Q: What does HSE06 on r²SCAN geometries give for an In atom (neighbours O at 2.05, 2.08 and 2.20 Å; nearest metal Zn at 3.00 Å; 1.89 Å from the defect) with the most spin in its sphere at an O vacancy (charge +1; the missing O was bonded to 2 In and 2 Zn; nearest metals In at 1.9 Å, Zn at 2.1 Å, In at 2.4 Å, Zn at 2.5 Å and Zn at 3.5 Å) in amorphous 2:1:3 indium-gallium-zinc oxide (remark: a learned potential made the glass; this form is never the stable one in HSE06)?
A: The net s spin on the atom (in its PAW sphere) is 0.118 electrons, the net p spin on the atom (in its PAW sphere) is 0.085 electrons and the net d spin on the atom (in its PAW sphere) is 0.008 electrons.

Task: estimate the r²SCAN+rVV10//rev-vdW-DF2 result for the reaction Cu(iPr-amd)* → Cu* + iPr-amd* on Al-terminated θ-CuAl2(001) precovered with 6.6 CH3 per nm² (1.83 nm² cell, iPr-amd: N,N'-diisopropylacetamidinate) (remark: the same calculation in rev-vdW-DF2 missed its lab check on clean surfaces' barriers; the surface itself rearranges; the layer rearranges into a higher form than its reference, and a lower one may exist).
Answer: activation barrier from the adsorbed reactant 1.37 eV, energy of the transition state relative to the gas-phase reactant -2.23 eV and energy of the transition state less that on the clean surface, both relative to the gas 1.70 eV

Task: estimate the ωB97M-V/C-PCM//B3LYP-D4 result for the Ge-N bond-breaking reaction in wet etching of an oxidized germanium nitride surface (modeled as the cluster Ge(OH)₃-NHGe(OH)₃) by aqueous HF (3 further explicit waters, etchant at 1 mol/L, associative path) (remark: this method missed its lab check).
Answer: Gibbs energy barrier at 25 °C (largest rise from the reactants or any minimum reached first) 36.7 kJ/mol and log10 of the Eyring rate per bond in s⁻¹ (25 °C, 1 mol/L of etchant) 6.4

Task: estimate the PBEsol ΔSCF on r²SCAN geometries result for Sn on Hf's site next to interstitial F in monoclinic HfO2 [P21/c] (charge -3, atom: F with 3 Hf at 2.19 to 2.73 Å, 8 O at 2.33 to 2.82 Å and 1 Sn at 2.52 Å, part of the defect) (remark: such values missed their lab check, which had only other elements).
Answer: core-level F 1s binding-energy shift (relative to F on O's site at charge +1) -2.42 eV

Task: estimate the r²SCAN with HSE06 band edges result for a Ge-for-Sc substitution (Ge(Sc)) in cubic Sc₂O₃ (on the 8a site with 6 O neighbours at a mean 2.12 Å, with the pure elements as reservoirs) (remark: not checked against measurements).
Answer: formation energy with Fermi level in mid gap 5.65 eV and most stable charge with Fermi level in mid gap 1 e

Task: estimate the HSE06 on r²SCAN geometries result for an In atom (bonded to 6 O at 2.10 to 2.33 Å) in indium gallium oxide (amorphous, 3 In per 1 Ga) (defect-free, quenched sample 2) (remark: such values missed their lab check, which had only other elements; a learned potential made the glass).
Answer: quadrupole coupling C_Q of ¹¹⁵In -167 MHz

Task: estimate the HSE06//r²SCAN+rVV10 result for the removal of one surface atom as SiF4(g) on α-quartz SiO₂(0001) surface bearing 9.7 geminal silanols per nm², with 3.5 OH per nm² then replaced by F (1.44 nm² cell) (remark: not checked against measurements; an upper bound).
Answer: removal energy (at the easiest site found, with any ligands taken from the surface) 7.84 eV

Q: What does hybrid DFT (HSE06) give for a Hf–vacancy defect pair (Hf(In)–Vac(In)) in InGaZnO₄ (indium gallium zinc oxide) [P2/m] (with its cations ordered, in its lowest form at each charge) (remark: not checked against measurements)?
A: The lowest principal value of the elastic dipole (positive if it expands the crystal) (charge -2, Fermi level at the valence band top) is -1.8 eV, the middle principal value of the elastic dipole (positive if it expands the crystal) (charge -2, Fermi level at the valence band top) is 0.6 eV and the highest principal value of the elastic dipole (positive if it expands the crystal) (charge -2, Fermi level at the valence band top) is 0.9 eV.